Calculated properties

Task: estimate the r2SCAN+rVV10//rev-vdW-DF2 result for the elementary step NHN* + * → NH* + N* on Ir(111) (remark: not checked against measurements).
Answer: ΔE of reaction with adsorbates at infinite separation -1.40 eV

Task: estimate the r2SCAN+rVV10 result for nitrogen-deficient layered hexagonal GaN (no buckling allowed) with Ca at a cation fraction of 12.5% compensated by vacancies at 4.17% of the nitrogen positions (fully relaxed, single Ga42Ca6N46 SQS).
Answer: effective coordination number of Ga 3.7, mean bond distance of Ga to its bonded neighbours 1.961 angstrom, effective coordination number of Ca 3.6, mean bond distance of Ca to its bonded neighbours 2.241 angstrom, effective coordination number of N 3.6 and mean bond distance of N to its bonded neighbours 1.972 angstrom

Task: estimate the B2GP-PLYP-D3(BJ)//ωB97X-D3(BJ) result for ion-pair production in the gas phase (e + SiF2Br → SiF2⁺ + Br⁻ + e) (remark: not checked against measurements).
Answer: thermochemical threshold Eth(0 K) 9.34 eV

Task: estimate the B2GP-PLYP-D3(BJ)//ωB97X-D3(BJ) result for gaseous RhCp(C2Me2)(CO) (name: (2-butyne)(carbonyl)(cyclopentadienyl)rhodium) (remark: not checked against measurements).
Answer: vertical ionization energy 7.26 eV, ionization energy (adiabatic) 6.91 eV, adiabatic electron affinity (rearranged anion) 0.01 eV and VDE of the rearranged anion 2.52 eV

Task: estimate the r2SCAN-D4//ωB97X-D3(BJ) result for the reactant adduct in the vapor-phase ligand-exchange step AlF3 + Al(CH3)3 → Al(CH3)F2 + Al(CH3)2F (singlet state) (remark: not checked against measurements).
Answer: 298 K enthalpy referenced to the isolated reactants -70.7 kJ/mol

Task: estimate the r²SCAN result for an O atom (bonded to 4 In; 3.77 Å from the defect) at an O vacancy (charge +2; the missing O was bonded to 1 In, 2 Ga and 1 Zn; nearest metals Ga at 2.1 Å, Ga at 2.2 Å, In at 2.5 Å, Zn at 2.8 Å and Ga at 3.7 Å) in low-density amorphous InGaZnO4 (5.53 g/cm³) (remark: not checked against measurements; a learned potential made the glass; without the cell's charged background, about 0.2 eV higher per unit of positive charge; with the core hole its sign may differ).
Answer: initial-state ΔBE(O 1s) vs. the O mean in the defect-free film -0.20 eV and defect-induced initial-state shift in the O 1s binding energy of the same atom -0.04 eV

Q: What does r2SCAN+rVV10 give for a capacitor at V = 0 (film: wurtzite GaN (0001), both electrodes: TaC (111) with Ta termination) (8 cation planes thick, rock-salt TaC strained to fit the film, single domain, at the interface that the polarization points away from) (remark: not checked against measurements; an interface reacted)?
A: The areal density of N(film)–Ta(electrode) contacts is 11.4 per nm², the minimum distance between N in the film and Ta in the electrode is 2.10 angstrom, the mean interfacial bond length between film N and electrode Ta is 2.10 angstrom, the areal density of Ga(film)–Ta(electrode) contacts is 34.2 per nm², the minimum distance between Ga in the film and Ta in the electrode is 3.27 angstrom and the mean interfacial bond length between film Ga and electrode Ta is 3.28 angstrom.

Q: What does GGA-PBEsol give for Pbcn-phase HfO2:Mo (Mo on 6.25% of cation sites) with compensating cation vacancies on 3.12% of cation sites (fully relaxed, single Hf29Mo2O64 SQS) (remark: not checked against measurements)?
A: The min(apc, bpc, cpc) is 4.947 angstrom, the intermediate pseudocubic lattice constant is 5.132 angstrom and the longest edge of the pseudocubic cell is 5.594 angstrom.

Task: estimate the ωB97X-D3(BJ) result for the transition structure for formation of PtClI(CO)2 and AlClI2 via gas-phase ligand exchange of PtCl2(CO)2 with AlI3 (singlet pathway).
Answer: breaking Pt–Cl bond length 2.49 angstrom, Mayer bond order of the breaking Pt–Cl bond 0.41, breaking Al–I bond length 2.55 angstrom, Mayer bond order of the breaking Al–I bond 0.82, length of the forming Pt–I bond 2.87 angstrom and Mayer bond order of the forming Pt-I bond 0.36

Task: estimate the rev-vdW-DF2 result for an adlayer of CO on Ni/Si-terminated NiSi(111) (1.16 nm² cell) (remark: a forced packing, past saturation).
Answer: work function at an adsorbate density of 11.2 nm⁻² 5.88 eV and mean net charge per adsorbate from Bader analysis, coverage 11.2 per nm² -0.52 e

Q: What does ωB97M-V/SMD//B3LYP-D4 give for the aqueous cleavage of the Si-Sb bond of SiH2(OH)-SbH2 (a cluster model of antimony-doped silicon) by OH⁻ (with 3 extra explicit water molecules and 1 M etchant, via an associative route) (remark: this method missed its lab check; the change with temperature is unreliable)?
A: The ΔG‡ at 80 °C (maximum rise in G from the reactants or any prior minimum) is 53.7 kJ/mol and the log10 k (Eyring, per bond, k in s⁻¹, 80 °C, 1 M etchant) is 4.9.

Task: estimate the PBEsol ΔSCF on r2SCAN geometries result for a vacancy of O in α-SnO (P4/nmm) (charge 0, atom: Sn with 3 O at 2.23 to 2.26 Å, 2.2 Å from the defect) (remark: such values missed their lab check, which had only other elements).
Answer: Sn 3d BE shift vs. pristine crystal -0.38 eV